Calculated properties

1. Al(Me-amd)(C₂H₅)₂* → Al(C₂H₅)₂* + Me-amd* on Al/Rh-terminated RhAl(110), Me-amd: N,N'-dimethylacetamidinate: RPBE//rev-vdW-DF2 (remark: only an estimate, as no saddle converged) TS energy vs. gas-phase reactant 0.49 eV
2. gaseous C2F, name: fluoroethynyl radical: ωB97M-V without VV10//ωB97X-D3(BJ) (remark: not checked against measurements) isotropic static electronic polarizability 4.47 Å3
3. the aqueous cleavage of the Si-O bond of Si(OSiH3)2F-OSiH3 (a cluster model of SiO2) by NH2O⁻, 3 further explicit waters, etchant at 1 mol/L, associative path: PBE0-D3(BJ)/SMD//B3LYP-D4 (remark: this method missed its lab check) activation free energy at 25 °C (largest rise from the reactants or any earlier minimum) 56.4 kJ/mol, decadic logarithm of the Eyring–Polanyi rate per bond in s⁻¹ at 25 °C with etchant at 1 mol dm⁻³ 2.9
4. the gas-phase reaction In(NEt2)3 → In(NHEt)(NEt2)2 + C2H4: r²SCAN-D4//PBE0-D3(BJ) (remark: not checked against measurements) ΔH^‡(298 K), single step 233.6 kJ/mol
5. amorphous InGaZnO₄ with a surface OH concentration of 6.9 per nm², reaction O-H* + O-SiH(NMe2)2* → (O)2SiH(NMe2)* + HNMe2 (later ligand exchange; following O-H* + SiH(NMe2)3 → O-SiH(NMe2)2* + HNMe2; the grafted Si is bonded to one O of the surface), 1.16 nm² supercell: transition-state theory on rev-vdW-DF2//r²SCAN+rVV10 (remark: r2SCAN+rVV10 missed its lab check on barriers; may be largely strain; one patch of a glass that a learned potential made) log10 of the rate coefficient for crossing the barrier, in s⁻¹, at 100 °C -3.5, log10 of the rate coefficient for crossing the barrier, in s⁻¹, at 200 °C 0.0, log10 of the rate coefficient for crossing the barrier, in s⁻¹, at 300 °C 2.3, log10 of the rate coefficient for crossing the barrier, in s⁻¹, at 400 °C 3.9
6. excess Cd atom in non-crystalline SiO₂, total cell charge +2, mean over cells of the lowest-energy site: r2SCAN meta-GGA (remark: a learned potential made the glass) Bader charge of Cd 1.46 e, N↑ − N↓ 0 μ_B
7. O(2×2)/Ru(0001) surface with hcp-site O at 1/4 ML coverage, surface O atom (bonded to 2 Ru, and to Si of the adsorbate; 0.5 Å above the adsorbate-free surface's top heavy atom) beside reacted SiMe2Cl2 (split into C2H6ClSi (on O and Ru) and Cl (on Ru)), adsorbate coverage of 0.99 per nm²: PBEsol ΔSCF on r²SCAN+rVV10 geometries (remark: its lab check passed, but had no case like this; other products may be lower) BE(O 1s) relative to the Fermi edge with single-line experimental calibration 530.78 eV
8. gaseous GeH2(OH2), name: aquadihydridogermanium: CCSD(T)//ωB97X-D3(BJ) (remark: not checked against measurements) vertical ionization energy 8.54 eV, adiabatic ionization energy 7.76 eV, EA (adiabatic, anion made up of loosely associated fragments) 1.03 eV, vertical photodetachment energy of the anion (loosely associated fragments) 1.50 eV